First-principles data

Within rev-vdW-DF2, the band of the Si-O stretch of OH bonded to Si (mixed with the bend of OH bonded to Si; motion of the slab's own bonds; the higher in wavenumber of 2 such; one mode per cell) at the reacting site after the step O-HfCl2(OH)* + H2O → O-HfCl(OH)2* + HCl (earlier: HfCl4 binds at O-H and loses Cl as HCl, then H2O replaces the grafted group's Cl with OH, releasing HCl) on low-cristobalite SiO2(101) (single-silanol coverage: 4.9 nm⁻²) (cell area 1.6 nm²) (remark: not checked against measurements; the product may have lower forms) is found to have an out-of-plane IR intensity per cell of 2.1 km/mol.

Within r²SCAN+rVV10, the band of the Si-Cl stretch of Cl bonded to Si (2 modes per cell) at the reacting site after the step SiH2Cl2(g) → SiH2Cl* + Cl* (at the two atoms of one dimer (bare Si and bare Si)) on otherwise H-covered Si(001)-2×1 (2.4 nm² cell) (remark: not checked against measurements; the product may have lower forms) is found to have an out-of-plane IR intensity per cell of 36 km/mol.

Within PBEsol, the band of the antisymmetric C-H stretch of CH3 bonded to Al (2 modes per cell) at the reacting site before the step O-AlMe(OiPr)* + H2O → O-Al(OH)(OiPr)* + CH4 (earlier: AlMe2(OiPr) monomer binds at O-H and loses Me as CH4) on amorphous InGaZnO4 surface model (OH coverage = 6.9 nm⁻²) (cell area 1.2 nm²) (remark: not checked against measurements; one small patch, and a learned potential made the glass) is found to have an out-of-plane IR intensity per cell of 0.7 km/mol.

Within PBEsol, the band of the antisymmetric Hf-N stretch of N bonded to two C and Hf (mixed with the rock of CH3 bonded to N; symmetric N-C stretch of CH3 bonded to N; 2 modes per cell) at the reacting site after the step O-H* + Hf(NMe2)4 → O-Hf(NMe2)3* + HNMe2 on β-Si3N4(0001) covered with OH (6.0 nm⁻²) and NH (6.0 nm⁻²) (cell area 1.5 nm²) (remark: not checked against measurements; the product may have lower forms; rough, from few k-points) is found to have an infrared band strength per cell, summed over the two in-plane axes of 73 km/mol.